Relaxed structures from a DFT study of the etch step (*O)SiF2(CH3) + HF(g) + H2O(g) → *OH + H2O(g) + SiF3(CH3)(g) (HF breaking the last Si-O back bond, with H2O as the proton's relay) on α-cristobalite SiO2(101) with 4.9 single silanols per nm²

They can include metastable forms, forms that only their symmetry keeps from distorting, and reference structures, such as a clean host or a free molecule. Many lattices were held, and may come from another functional. Learned potentials proposed many of the starting structures, and made any amorphous part.

A slab (1 C, 3 F, 21 H, 65 O and 33 Si atoms), relaxed in r2SCAN+rVV10 with the first 40 atoms held:
123
Lattice="12.8567 0 0 -2.0524 12.6918 0 0 0 27.5" pbc="T T F"
H 7.08 2.814 6
H 3.353 5.987 6
H -0.375 9.16 6
H 8.755 12.333 6
H 1.73 0.184 6.474
H 10.859 3.357 6.474
H 7.132 6.53 6.474
H 3.405 9.703 6.474
O 5.86 1.102 7.332
O 2.133 4.275 7.332
O 11.262 7.448 7.332
O 7.535 10.621 7.332
Si 6.589 2.542 7.355
Si 2.862 5.715 7.355
Si -0.866 8.888 7.355
Si 8.264 12.061 7.355
Si 2.254 0.295 7.843
O 9.267 0.518 7.773
Si 11.383 3.467 7.843
O 5.539 3.691 7.773
Si 7.656 6.64 7.843
O 1.812 6.864 7.773
Si 3.929 9.813 7.843
O 10.941 10.037 7.773
O 0 2.816 7.898
O 9.129 5.989 7.898
O 5.402 9.162 7.898
O 1.675 12.335 7.898
Si 5.232 0.017 8.345
O 2.383 1.84 8.29
Si 1.505 3.19 8.345
O 11.512 5.013 8.29
Si 10.634 6.363 8.345
O 7.785 8.186 8.29
Si 6.907 9.536 8.345
O 4.058 11.358 8.29
O 7.806 2.577 8.414
O 4.078 5.75 8.414
O 0.351 8.923 8.414
O 9.481 12.096 8.414
Si 9.107 1.72 8.847
Si 10.778 11.241 8.844
O 10.409 2.674 8.867
Si 5.376 4.893 8.855
O 6.682 5.845 8.865
Si 1.648 8.063 8.856
O 2.953 9.02 8.867
O -0.771 12.191 8.868
O 5.264 0.65 9.825
O 1.556 3.828 9.827
O 10.678 6.982 9.831
O 6.919 10.157 9.84
O 8.934 1.124 10.343
O 10.541 10.687 10.341
O 5.171 4.323 10.352
O 1.426 7.497 10.35
O 0.111 2.145 11.207
Si 4.63 0.397 11.28
Si 0.901 3.562 11.271
O 9.234 5.371 11.32
Si 10.053 6.764 11.3
O 5.528 8.496 11.33
Si 6.306 9.908 11.311
O 1.815 11.662 11.292
O 3.597 1.586 11.625
O -0.121 4.752 11.63
O 9.091 8.019 11.613
O 5.297 11.123 11.678
Si -1.755 10.877 11.843
Si 9.458 1.365 11.853
Si 5.694 4.515 11.877
Si 1.959 7.659 11.874
O 7.162 3.864 12.038
O 3.429 7.017 12.001
O -0.3 10.2 11.961
O 10.92 0.719 12.109
O 9.565 2.925 12.215
Si 12.469 1.11 12.348
O 5.804 6.067 12.294
O 2.071 9.218 12.299
O -1.578 12.437 12.253
O 5.825 0.457 12.373
O 2.043 3.526 12.417
Si 8.682 4.279 12.389
O 11.226 6.761 12.408
Si 4.937 7.431 12.411
O 7.485 9.928 12.42
Si 1.222 10.583 12.355
O 8.448 0.563 12.849
Si 3.398 2.718 12.771
O 4.666 3.71 12.839
Si -0.329 5.877 12.785
Si 8.834 9.097 12.786
Si 5.083 12.295 12.764
O 0.948 6.864 12.852
O 10.047 10.187 12.858
O -0.209 1.787 13.821
O 8.745 4.826 13.903
O 4.917 8.044 13.9
O 1.353 11.173 13.863
H 1.043 12.068 14.039
H 0.674 1.748 14.213
O 3.106 1.997 14.204
O -0.634 5.169 14.21
H 9.545 5.248 14.234
O 8.706 8.342 14.197
O 4.878 11.668 14.233
H -0.446 4.228 14.294
H 5.602 8.617 14.269
H 7.514 12.335 14.306
H 8.808 11.503 14.353
H 3.855 1.709 14.741
H 8.038 8.65 14.831
O 8.023 11.731 14.872
H 7.226 10.562 15.223
F 5.077 0.275 15.508
F 6.749 9.715 15.458
H 2.758 9.835 15.601
Si 4.143 11.824 15.664
C 3.45 10.279 16.32
H 4.257 9.568 16.513
F 5.202 12.459 16.656
H 2.917 10.462 17.257

A slab (1 C, 3 F, 21 H, 65 O and 33 Si atoms), relaxed in r2SCAN+rVV10 with the first 40 atoms held:
123
Lattice="12.8567 0 0 -2.0524 12.6918 0 0 0 27.5" pbc="T T F"
H 7.08 2.814 6
H 3.353 5.987 6
H -0.375 9.16 6
H 8.755 12.333 6
H 1.73 0.184 6.474
H 10.859 3.357 6.474
H 7.132 6.53 6.474
H 3.405 9.703 6.474
O 5.86 1.102 7.332
O 2.133 4.275 7.332
O 11.262 7.448 7.332
O 7.535 10.621 7.332
Si 6.589 2.542 7.355
Si 2.862 5.715 7.355
Si -0.866 8.888 7.355
Si 8.264 12.061 7.355
Si 2.254 0.295 7.843
O 9.267 0.518 7.773
Si 11.383 3.467 7.843
O 5.539 3.691 7.773
Si 7.656 6.64 7.843
O 1.812 6.864 7.773
Si 3.929 9.813 7.843
O 10.941 10.037 7.773
O 0 2.816 7.898
O 9.129 5.989 7.898
O 5.402 9.162 7.898
O 1.675 12.335 7.898
Si 5.232 0.017 8.345
O 2.383 1.84 8.29
Si 1.505 3.19 8.345
O 11.512 5.013 8.29
Si 10.634 6.363 8.345
O 7.785 8.186 8.29
Si 6.907 9.536 8.345
O 4.058 11.358 8.29
O 7.806 2.577 8.414
O 4.078 5.75 8.414
O 0.351 8.923 8.414
O 9.481 12.096 8.414
Si 10.776 11.239 8.839
Si 9.108 1.719 8.853
O 10.409 2.677 8.866
Si 5.378 4.891 8.853
O 6.68 5.85 8.867
Si 1.648 8.064 8.855
O 2.955 9.018 8.869
O -0.771 12.187 8.869
O 5.255 0.639 9.833
O 1.568 3.835 9.822
O 10.657 7.013 9.823
O 6.912 10.163 9.836
O 5.195 4.305 10.348
O 1.442 7.486 10.349
O 10.511 10.651 10.316
O 8.95 1.137 10.355
O 0.214 2.089 11.207
O 9.299 5.272 11.223
Si 4.695 0.379 11.322
Si 0.947 3.53 11.275
Si 10.054 6.7 11.282
Si 6.339 9.916 11.323
O 5.58 8.488 11.351
O 1.948 11.615 11.382
O -0.112 4.689 11.643
O 3.64 1.541 11.698
O 9.004 7.861 11.7
O 5.323 11.096 11.736
O -0.236 10.132 11.779
Si -1.696 10.807 11.786
Si 9.515 1.324 11.864
Si 5.729 4.478 11.868
Si 1.974 7.632 11.873
O 7.209 3.859 12.043
O 3.457 6.998 12.004
O 10.991 0.701 12.05
O -1.537 12.356 12.208
Si 12.543 1.042 12.331
O 9.609 2.882 12.273
O 5.837 6.035 12.286
O 2.094 9.174 12.335
O 5.925 0.485 12.369
O 2.108 3.551 12.401
Si 8.743 4.243 12.353
O 11.241 6.726 12.375
Si 4.976 7.398 12.379
O 7.58 9.959 12.37
Si 1.219 10.54 12.359
Si 3.428 2.706 12.807
O 4.713 3.689 12.846
Si -0.323 5.838 12.767
O 0.973 6.804 12.84
Si 8.885 9.076 12.751
O 10.177 10.032 12.811
Si 5.144 12.291 12.817
O 8.534 0.511 12.86
O -0.117 1.699 13.808
O 8.874 4.938 13.818
O 0.996 11.115 13.842
O 5.138 8.072 13.852
H 0.768 1.622 14.192
H 9.765 4.988 14.192
O -0.695 5.156 14.196
O 3.094 2.082 14.266
O 8.69 8.546 14.29
H 1.653 11.674 14.287
O 4.953 11.681 14.288
H -0.338 4.278 14.373
H 8.231 7.706 14.409
H 7.566 11.363 14.508
H 4.778 7.617 14.618
H 3.745 1.495 14.678
H 8.048 9.995 15.094
F 2.819 12.641 15.083
H 3.019 9.543 15.35
O 7.707 10.888 15.341
Si 4.095 11.692 15.687
H 6.591 10.774 15.9
C 3.068 10.243 16.191
H 2.044 10.535 16.424
F 5.627 10.65 16.399
F 6.606 0.103 16.735
H 3.496 9.717 17.043

A slab (1 C, 3 F, 21 H, 65 O and 33 Si atoms), relaxed in r2SCAN+rVV10 with the first 40 atoms held:
123
Lattice="12.8567 0 0 -2.0524 12.6918 0 0 0 27.5" pbc="T T F"
H 7.08 2.814 6
H 3.353 5.987 6
H -0.375 9.16 6
H 8.755 12.333 6
H 1.73 0.184 6.474
H 10.859 3.357 6.474
H 7.132 6.53 6.474
H 3.405 9.703 6.474
O 5.86 1.102 7.332
O 2.133 4.275 7.332
O 11.262 7.448 7.332
O 7.535 10.621 7.332
Si 6.589 2.542 7.355
Si 2.862 5.715 7.355
Si -0.866 8.888 7.355
Si 8.264 12.061 7.355
Si 2.254 0.295 7.843
O 9.267 0.518 7.773
Si 11.383 3.467 7.843
O 5.539 3.691 7.773
Si 7.656 6.64 7.843
O 1.812 6.864 7.773
Si 3.929 9.813 7.843
O 10.941 10.037 7.773
O 0 2.816 7.898
O 9.129 5.989 7.898
O 5.402 9.162 7.898
O 1.675 12.335 7.898
Si 5.232 0.017 8.345
O 2.383 1.84 8.29
Si 1.505 3.19 8.345
O 11.512 5.013 8.29
Si 10.634 6.363 8.345
O 7.785 8.186 8.29
Si 6.907 9.536 8.345
O 4.058 11.358 8.29
O 7.806 2.577 8.414
O 4.078 5.75 8.414
O 0.351 8.923 8.414
O 9.481 12.096 8.414
Si 1.646 8.063 8.847
Si 9.107 1.72 8.855
O 10.409 2.677 8.864
Si 5.378 4.892 8.852
O 6.68 5.85 8.866
O 2.954 9.014 8.868
Si 10.783 11.239 8.853
O -0.773 12.196 8.865
O 5.244 0.655 9.829
O 1.54 3.839 9.818
O 10.651 7.017 9.821
O 6.922 10.155 9.834
O 5.19 4.316 10.35
O 1.403 7.458 10.324
O 8.929 1.158 10.361
O 10.609 10.663 10.354
O 0.098 2.151 11.213
O 9.214 5.342 11.227
Si 4.604 0.408 11.288
Si 0.871 3.574 11.255
Si 10 6.758 11.269
O 5.469 8.549 11.328
Si 6.278 9.954 11.297
O 1.792 11.667 11.274
O 3.58 1.608 11.642
O -0.164 4.767 11.59
O 8.979 7.953 11.644
O 5.291 11.187 11.615
Si 1.927 7.644 11.841
Si 9.418 1.372 11.893
Si 5.675 4.525 11.881
Si -1.749 10.875 11.883
O 3.396 6.99 11.991
O 10.891 0.755 12.131
O 7.15 3.917 12.116
O -0.285 10.248 12.128
O 2.081 9.205 12.212
O 9.541 2.94 12.271
O 5.786 6.09 12.272
O -1.635 12.44 12.261
O 5.771 0.442 12.406
Si 12.44 1.125 12.365
O 2.025 3.598 12.386
Si 8.691 4.308 12.368
O 11.17 6.769 12.387
Si 4.904 7.441 12.359
O 7.468 9.975 12.393
Si 1.271 10.594 12.379
Si -0.38 5.885 12.744
Si 3.352 2.754 12.77
O 4.631 3.744 12.839
O 0.903 6.87 12.831
Si 8.785 9.111 12.76
O 10.054 10.104 12.838
Si 5.051 12.293 12.782
O 8.374 0.605 12.856
O -0.187 1.828 13.821
O 8.884 5.018 13.827
O 5.032 8.124 13.829
O 1.5 11.192 13.872
H 2.427 11.324 14.123
H 0.713 1.765 14.175
O 2.986 2.117 14.216
H 9.786 5.001 14.179
O -0.73 5.158 14.159
O 8.524 8.455 14.232
O 4.724 11.588 14.197
H -0.407 4.256 14.28
H 8.545 7.492 14.289
H 4.793 7.611 14.604
H 5.398 10.996 14.623
H 3.629 1.551 14.662
H 7.005 9.446 15.073
F 5.011 0.637 15.649
O 6.441 10.08 15.552
H 7.048 10.642 16.044
H 3.622 10.185 16.083
H 2.016 10.639 16.688
F 7.189 0.033 16.865
C 3.091 10.742 16.856
Si 3.576 12.498 16.859
H 3.331 10.3 17.827
F 5.08 0.536 18.15

A slab (1 C, 3 F, 21 H, 65 O and 33 Si atoms), relaxed in r2SCAN+rVV10 with the first 40 atoms held:
123
Lattice="12.8567 0 0 -2.0524 12.6918 0 0 0 27.5" pbc="T T F"
H 7.08 2.814 6
H 3.353 5.987 6
H -0.375 9.16 6
H 8.755 12.333 6
H 1.73 0.184 6.474
H 10.859 3.357 6.474
H 7.132 6.53 6.474
H 3.405 9.703 6.474
O 5.86 1.102 7.332
O 2.133 4.275 7.332
O 11.262 7.448 7.332
O 7.535 10.621 7.332
Si 6.589 2.542 7.355
Si 2.862 5.715 7.355
Si -0.866 8.888 7.355
Si 8.264 12.061 7.355
Si 2.254 0.295 7.843
O 9.267 0.518 7.773
Si 11.383 3.467 7.843
O 5.539 3.691 7.773
Si 7.656 6.64 7.843
O 1.812 6.864 7.773
Si 3.929 9.813 7.843
O 10.941 10.037 7.773
O 0 2.816 7.898
O 9.129 5.989 7.898
O 5.402 9.162 7.898
O 1.675 12.335 7.898
Si 5.232 0.017 8.345
O 2.383 1.84 8.29
Si 1.505 3.19 8.345
O 11.512 5.013 8.29
Si 10.634 6.363 8.345
O 7.785 8.186 8.29
Si 6.907 9.536 8.345
O 4.058 11.358 8.29
O 7.806 2.577 8.414
O 4.078 5.75 8.414
O 0.351 8.923 8.414
O 9.481 12.096 8.414
Si 5.372 4.89 8.849
Si 10.776 11.234 8.847
Si 9.109 1.725 8.851
O 10.413 2.676 8.865
O 6.679 5.842 8.867
Si 1.653 8.067 8.851
O 2.954 9.026 8.865
O -0.775 12.189 8.869
O 5.275 0.635 9.836
O 1.505 3.827 9.829
O 10.698 6.993 9.828
O 6.919 10.167 9.833
O 5.121 4.287 10.326
O 10.535 10.628 10.325
O 8.951 1.182 10.366
O 1.48 7.502 10.35
O 9.209 5.319 11.18
Si 4.616 0.392 11.284
O 0.15 2.154 11.319
Si 0.893 3.601 11.302
Si 10.025 6.717 11.264
O 5.512 8.499 11.29
Si 6.294 9.915 11.298
O 1.745 11.688 11.261
O 3.608 1.605 11.613
O 9 7.928 11.58
O -0.135 4.781 11.673
O 5.292 11.131 11.661
Si 5.673 4.474 11.835
Si 11.068 10.797 11.84
Si 9.434 1.407 11.895
O 7.147 3.828 11.944
Si 1.967 7.7 11.883
O -0.314 10.16 11.982
O 3.434 7.072 12.111
O 10.895 0.766 12.162
O 5.817 6.039 12.199
O -1.652 12.365 12.21
O 9.541 2.959 12.334
Si 8.642 4.312 12.32
O 2.084 9.266 12.289
Si 1.198 10.611 12.334
O 5.772 0.383 12.419
Si 12.462 1.063 12.377
O 2.094 3.63 12.382
O 11.146 6.704 12.425
Si 4.985 7.413 12.382
O 7.48 9.931 12.4
Si 8.779 9.028 12.744
O 8.378 0.624 12.834
Si 3.381 2.733 12.756
O 4.677 3.696 12.849
Si -0.343 5.918 12.828
O 0.903 6.95 12.823
O 10.057 10.024 12.841
Si 5.084 12.285 12.771
O 8.696 5.108 13.73
O 1.315 11.364 13.78
O -0.177 1.612 13.907
O 5.193 7.995 13.883
H 0.732 1.821 14.179
O 2.992 2.003 14.162
H 8.685 7.339 14.2
H 6.111 8.064 14.18
O 8.445 8.277 14.151
O 4.944 11.616 14.235
H 3.375 1.131 14.319
O -0.404 5.307 14.307
H 9.205 4.712 14.469
H 1.302 10.821 14.572
H 11.655 4.919 14.703
H 11.447 1.654 15.088
F 10.31 4.174 15.541
H 10.02 1.252 15.673
H 10.466 3.14 15.65
O 10.763 1.865 15.766
H 7.002 9.75 15.762
Si 5.428 11.614 15.765
F 8.564 0.093 15.937
H 5.378 9.238 16.244
C 6.12 10.033 16.345
F 4.2 12.063 16.657
H 6.413 10.104 17.395

A slab (1 C, 3 F, 21 H, 65 O and 33 Si atoms), relaxed in r2SCAN+rVV10 with the first 40 atoms held:
123
Lattice="12.8567 0 0 -2.0524 12.6918 0 0 0 27.5" pbc="T T F"
H 7.08 2.814 6
H 3.353 5.987 6
H -0.375 9.16 6
H 8.755 12.333 6
H 1.73 0.184 6.474
H 10.859 3.357 6.474
H 7.132 6.53 6.474
H 3.405 9.703 6.474
O 5.86 1.102 7.332
O 2.133 4.275 7.332
O 11.262 7.448 7.332
O 7.535 10.621 7.332
Si 6.589 2.542 7.355
Si 2.862 5.715 7.355
Si -0.866 8.888 7.355
Si 8.264 12.061 7.355
Si 2.254 0.295 7.843
O 9.267 0.518 7.773
Si 11.383 3.467 7.843
O 5.539 3.691 7.773
Si 7.656 6.64 7.843
O 1.812 6.864 7.773
Si 3.929 9.813 7.843
O 10.941 10.037 7.773
O 0 2.816 7.898
O 9.129 5.989 7.898
O 5.402 9.162 7.898
O 1.675 12.335 7.898
Si 5.232 0.017 8.345
O 2.383 1.84 8.29
Si 1.505 3.19 8.345
O 11.512 5.013 8.29
Si 10.634 6.363 8.345
O 7.785 8.186 8.29
Si 6.907 9.536 8.345
O 4.058 11.358 8.29
O 7.806 2.577 8.414
O 4.078 5.75 8.414
O 0.351 8.923 8.414
O 9.481 12.096 8.414
Si 9.107 1.724 8.848
Si 5.373 4.891 8.849
Si 10.776 11.234 8.846
O 10.413 2.672 8.867
O 6.68 5.843 8.865
Si 1.652 8.065 8.851
O 2.952 9.026 8.865
O -0.774 12.188 8.87
O 5.262 0.643 9.832
O 1.522 3.827 9.829
O 10.714 7.001 9.822
O 6.921 10.174 9.831
O 5.138 4.298 10.33
O 1.476 7.481 10.343
O 10.531 10.626 10.323
O 8.934 1.173 10.363
O 9.259 5.305 11.169
Si 4.659 0.406 11.307
O 0.222 2.117 11.313
Si 0.936 3.576 11.31
Si 10.063 6.709 11.265
O 5.546 8.508 11.311
Si 6.337 9.918 11.313
O 1.843 11.672 11.327
O 9.03 7.905 11.599
O 3.638 1.597 11.669
O -0.118 4.73 11.696
O 5.35 11.138 11.713
Si 5.715 4.484 11.831
Si 11.103 10.771 11.826
Si 9.476 1.394 11.869
O 7.188 3.83 11.92
Si 1.995 7.661 11.867
O -0.273 10.136 11.914
O 10.939 0.745 12.082
O 3.469 7.036 12.058
O 5.866 6.047 12.206
O -1.611 12.333 12.22
O 9.582 2.944 12.313
Si 8.685 4.3 12.302
O 2.116 9.224 12.274
Si 1.228 10.568 12.332
O 5.867 0.454 12.385
Si 12.502 1.032 12.356
O 2.133 3.618 12.392
O 11.197 6.692 12.413
Si 5.006 7.407 12.38
O 7.544 9.931 12.388
Si 3.43 2.747 12.798
Si -0.309 5.886 12.832
O 0.951 6.9 12.825
Si 8.823 9.013 12.76
O 10.12 9.989 12.845
Si 5.135 12.313 12.794
O 8.469 0.615 12.879
O 4.731 3.708 12.852
O 8.748 5.082 13.72
O 1.292 11.252 13.809
O -0.224 1.578 13.894
O 5.139 7.987 13.889
H 0.66 1.779 14.237
O 3.062 2.093 14.235
H 8.711 7.339 14.223
H 6.035 8.116 14.225
O 8.483 8.278 14.168
O -0.393 5.301 14.323
O 4.93 11.701 14.271
H 9.236 4.655 14.454
H 0.894 10.779 14.545
H 3.668 1.448 14.623
H 11.709 4.793 14.657
H 9.62 1.13 14.795
H 11.168 1.385 14.853
O 10.32 1.535 15.326
H 3.042 9.643 15.338
H 10.265 2.9 15.417
F 5.051 0.241 15.518
F 10.314 3.925 15.468
Si 4.12 11.803 15.659
C 3.435 10.198 16.193
H 4.228 9.591 16.637
F 5.117 12.38 16.745
H 2.648 10.32 16.942

A slab (1 C, 3 F, 21 H, 65 O and 33 Si atoms), relaxed in r2SCAN+rVV10 with the first 40 atoms held:
123
Lattice="12.8567 0 0 -2.0524 12.6918 0 0 0 27.5" pbc="T T F"
H 7.08 2.814 6
H 3.353 5.987 6
H -0.375 9.16 6
H 8.755 12.333 6
H 1.73 0.184 6.474
H 10.859 3.357 6.474
H 7.132 6.53 6.474
H 3.405 9.703 6.474
O 5.86 1.102 7.332
O 2.133 4.275 7.332
O 11.262 7.448 7.332
O 7.535 10.621 7.332
Si 6.589 2.542 7.355
Si 2.862 5.715 7.355
Si -0.866 8.888 7.355
Si 8.264 12.061 7.355
Si 2.254 0.295 7.843
O 9.267 0.518 7.773
Si 11.383 3.467 7.843
O 5.539 3.691 7.773
Si 7.656 6.64 7.843
O 1.812 6.864 7.773
Si 3.929 9.813 7.843
O 10.941 10.037 7.773
O 0 2.816 7.898
O 9.129 5.989 7.898
O 5.402 9.162 7.898
O 1.675 12.335 7.898
Si 5.232 0.017 8.345
O 2.383 1.84 8.29
Si 1.505 3.19 8.345
O 11.512 5.013 8.29
Si 10.634 6.363 8.345
O 7.785 8.186 8.29
Si 6.907 9.536 8.345
O 4.058 11.358 8.29
O 7.806 2.577 8.414
O 4.078 5.75 8.414
O 0.351 8.923 8.414
O 9.481 12.096 8.414
Si 9.107 1.724 8.85
Si 10.776 11.234 8.848
O 10.413 2.671 8.867
Si 5.373 4.891 8.851
O 6.68 5.842 8.866
Si 1.651 8.067 8.851
O 2.953 9.024 8.865
O -0.774 12.189 8.869
O 5.273 0.638 9.834
O 1.515 3.83 9.828
O 10.712 6.996 9.823
O 6.931 10.165 9.833
O 5.131 4.304 10.335
O 1.464 7.497 10.347
O 10.538 10.632 10.326
O 8.925 1.177 10.365
O 9.243 5.309 11.173
Si 4.657 0.394 11.3
O 0.203 2.127 11.314
Si 0.92 3.585 11.306
Si 10.049 6.713 11.263
O 5.539 8.503 11.308
Si 6.334 9.911 11.31
O 1.818 11.672 11.31
O 3.633 1.59 11.646
O 9.022 7.917 11.582
O -0.131 4.741 11.69
O 5.345 11.139 11.68
Si 5.695 4.488 11.842
Si 11.092 10.782 11.836
Si 9.453 1.395 11.877
O 7.169 3.837 11.936
Si 1.978 7.671 11.873
O -0.282 10.152 11.944
O 10.919 0.75 12.09
O 3.452 7.042 12.051
O 5.84 6.047 12.23
O -1.627 12.347 12.226
O 9.558 2.945 12.324
Si 8.669 4.306 12.31
O 2.1 9.231 12.302
Si 1.223 10.583 12.343
O 5.844 0.424 12.4
Si 12.481 1.043 12.359
O 2.123 3.627 12.382
O 11.18 6.696 12.415
Si 4.986 7.414 12.383
O 7.523 9.917 12.404
Si 3.41 2.737 12.772
Si -0.326 5.893 12.832
O 0.935 6.906 12.828
Si 8.816 9.007 12.764
O 10.099 10.001 12.843
Si 5.123 12.289 12.79
O 8.444 0.61 12.88
O 4.706 3.7 12.854
O 8.736 5.095 13.724
O 1.306 11.299 13.811
O -0.248 1.599 13.894
O 5.088 8.012 13.885
H 0.633 1.824 14.228
O 3.031 2.034 14.193
H 8.709 7.298 14.186
O 8.517 8.247 14.162
O 4.908 11.65 14.245
O -0.404 5.297 14.318
H 5.962 8.192 14.258
H 3.43 1.175 14.37
H 9.218 4.673 14.465
H 1.131 10.741 14.574
H 11.685 4.818 14.665
H 9.604 1.163 14.859
H 11.156 1.42 14.867
O 10.321 1.575 15.362
H 10.258 2.939 15.449
F 10.298 3.965 15.492
H 3.327 9.333 15.513
F 6.377 9.962 15.56
Si 5.132 10.941 15.667
C 3.645 10.065 16.26
H 2.836 10.777 16.446
F 5.577 12.074 16.683
H 3.849 9.533 17.193

A slab (1 C, 3 F, 21 H, 65 O and 33 Si atoms), relaxed in r2SCAN+rVV10 with the first 40 atoms held:
123
Lattice="12.8567 0 0 -2.0524 12.6918 0 0 0 27.5" pbc="T T F"
H 7.08 2.814 6
H 3.353 5.987 6
H -0.375 9.16 6
H 8.755 12.333 6
H 1.73 0.184 6.474
H 10.859 3.357 6.474
H 7.132 6.53 6.474
H 3.405 9.703 6.474
O 5.86 1.102 7.332
O 2.133 4.275 7.332
O 11.262 7.448 7.332
O 7.535 10.621 7.332
Si 6.589 2.542 7.355
Si 2.862 5.715 7.355
Si -0.866 8.888 7.355
Si 8.264 12.061 7.355
Si 2.254 0.295 7.843
O 9.267 0.518 7.773
Si 11.383 3.467 7.843
O 5.539 3.691 7.773
Si 7.656 6.64 7.843
O 1.812 6.864 7.773
Si 3.929 9.813 7.843
O 10.941 10.037 7.773
O 0 2.816 7.898
O 9.129 5.989 7.898
O 5.402 9.162 7.898
O 1.675 12.335 7.898
Si 5.232 0.017 8.345
O 2.383 1.84 8.29
Si 1.505 3.19 8.345
O 11.512 5.013 8.29
Si 10.634 6.363 8.345
O 7.785 8.186 8.29
Si 6.907 9.536 8.345
O 4.058 11.358 8.29
O 7.806 2.577 8.414
O 4.078 5.75 8.414
O 0.351 8.923 8.414
O 9.481 12.096 8.414
Si 10.777 11.24 8.844
Si 9.108 1.721 8.853
O 10.411 2.675 8.866
Si 5.378 4.893 8.855
O 6.682 5.848 8.866
Si 1.645 8.064 8.854
O 2.954 9.015 8.869
O -0.771 12.188 8.87
O 5.272 0.648 9.826
O 1.556 3.811 9.835
O 10.696 7.012 9.815
O 6.907 10.123 9.858
O 1.391 7.5 10.345
O 10.519 10.681 10.335
O 8.935 1.158 10.358
O 5.196 4.322 10.357
O 0.158 2.075 11.22
O 9.256 5.289 11.17
Si 10.033 6.707 11.244
Si 4.645 0.361 11.28
Si 0.913 3.509 11.279
Si 6.311 9.886 11.344
O 1.848 11.614 11.254
O 5.506 8.488 11.389
O 3.593 1.536 11.634
O -0.132 4.684 11.64
O 8.994 7.893 11.59
O 5.334 11.113 11.726
Si 11.102 10.82 11.834
Si 9.45 1.359 11.883
Si 5.694 4.511 11.889
O 3.397 6.974 11.949
Si 1.931 7.631 11.867
O -0.285 10.17 11.891
O 10.917 0.719 12.096
O 7.18 3.907 12.094
O 9.578 2.922 12.281
Si 8.722 4.29 12.337
O 5.779 6.059 12.326
O 2.056 9.18 12.329
Si 1.224 10.559 12.323
O -1.611 12.365 12.301
O 5.817 0.416 12.388
Si 12.466 1.061 12.365
O 2.06 3.5 12.422
O 11.186 6.708 12.374
Si 4.88 7.408 12.432
O 7.514 9.873 12.436
Si 8.846 9.016 12.741
Si 3.409 2.678 12.773
O 4.679 3.669 12.831
Si -0.363 5.835 12.758
O 0.913 6.821 12.837
O 10.108 10.017 12.824
Si 5.096 12.288 12.811
O 8.41 0.603 12.854
O -0.194 1.765 13.826
O 8.926 5.047 13.775
O 1.3 11.192 13.818
O 4.758 7.958 13.929
H 0.948 12.079 13.953
H 9.826 5.006 14.133
H 0.694 1.717 14.203
O 3.118 1.969 14.211
O -0.74 5.136 14.182
H 8.63 7.291 14.161
O 8.734 8.254 14.187
H -0.416 4.238 14.323
O 4.862 11.664 14.272
H 5.381 8.479 14.462
H 3.863 1.623 14.722
H 2.973 9.579 15.277
F 5.072 0.291 15.507
H 8.688 9.198 15.657
Si 4.035 11.736 15.654
F 5.956 9.434 15.809
H 6.893 9.655 16.035
C 3.125 10.23 16.139
O 8.32 9.872 16.268
H 2.146 10.49 16.547
F 5.027 12.213 16.794
H 3.693 9.677 16.888
H 8.618 9.653 17.155

A slab (16 H, 64 O and 32 Si atoms), relaxed in r2SCAN+rVV10 with the first 40 atoms held:
112
Lattice="12.8567 0 0 -2.0524 12.6918 0 0 0 27.5" pbc="T T F"
H 7.08 2.814 6
H 3.353 5.987 6
H -0.375 9.16 6
H 8.755 12.333 6
H 1.73 0.184 6.474
H 10.859 3.357 6.474
H 7.132 6.53 6.474
H 3.405 9.703 6.474
O 5.86 1.102 7.332
O 2.133 4.275 7.332
O 11.262 7.448 7.332
O 7.535 10.621 7.332
Si 6.589 2.542 7.355
Si 2.862 5.715 7.355
Si -0.866 8.888 7.355
Si 8.264 12.061 7.355
Si 2.254 0.295 7.843
O 9.267 0.518 7.773
Si 11.383 3.467 7.843
O 5.539 3.691 7.773
Si 7.656 6.64 7.843
O 1.812 6.864 7.773
Si 3.929 9.813 7.843
O 10.941 10.037 7.773
O 0 2.816 7.898
O 9.129 5.989 7.898
O 5.402 9.162 7.898
O 1.675 12.335 7.898
Si 5.232 0.017 8.345
O 2.383 1.84 8.29
Si 1.505 3.19 8.345
O 11.512 5.013 8.29
Si 10.634 6.363 8.345
O 7.785 8.186 8.29
Si 6.907 9.536 8.345
O 4.058 11.358 8.29
O 7.806 2.577 8.414
O 4.078 5.75 8.414
O 0.351 8.923 8.414
O 9.481 12.096 8.414
Si 1.646 8.065 8.849
Si 9.106 1.72 8.855
O 10.409 2.674 8.865
Si 5.378 4.894 8.854
O 6.681 5.848 8.867
O 2.955 9.014 8.869
Si 10.783 11.239 8.853
O -0.772 12.196 8.865
O 5.258 0.653 9.827
O 1.54 3.837 9.82
O 10.655 7.007 9.822
O 6.932 10.14 9.842
O 1.397 7.483 10.335
O 8.915 1.156 10.358
O 5.178 4.334 10.359
O 10.604 10.67 10.352
O 0.074 2.159 11.206
O 9.189 5.347 11.231
O 1.785 11.649 11.241
Si 4.597 0.388 11.271
Si 0.857 3.576 11.252
Si 9.984 6.762 11.264
O 5.455 8.522 11.305
Si 6.286 9.916 11.302
O 3.563 1.583 11.611
O -0.168 4.775 11.584
O 8.974 7.971 11.608
O 5.289 11.148 11.616
Si 9.394 1.373 11.893
Si 5.645 4.521 11.899
Si 1.903 7.658 11.86
Si 11.081 10.887 11.887
O 3.371 7.005 12.013
O 10.866 0.761 12.136
O 7.123 3.924 12.131
O -0.305 10.271 12.137
O 9.507 2.939 12.274
O 5.74 6.079 12.332
O 2.053 9.216 12.261
O -1.657 12.455 12.261
O 5.756 0.422 12.4
Si 12.415 1.137 12.362
O 2.013 3.585 12.385
Si 8.667 4.315 12.373
O 11.147 6.761 12.387
Si 4.882 7.448 12.368
O 7.439 9.915 12.433
Si 1.249 10.613 12.378
Si 3.328 2.716 12.747
Si -0.401 5.883 12.744
O 8.346 0.593 12.847
O 4.603 3.71 12.836
O 0.875 6.876 12.837
Si 8.788 9.079 12.785
O 10.021 10.124 12.832
Si 5.038 12.27 12.758
O -0.212 1.852 13.813
O 8.86 5.018 13.833
O 5.009 8.183 13.819
O 1.493 11.288 13.842
H 0.69 1.797 14.161
O 2.966 2.013 14.171
H 9.766 5.032 14.175
O -0.746 5.14 14.151
H 8.534 7.409 14.241
O 8.657 8.366 14.23
H 2.407 11.261 14.163
O 4.692 11.554 14.18
H -0.449 4.226 14.251
H 3.368 1.159 14.366
H 5.154 10.732 14.381
H 4.913 7.642 14.607
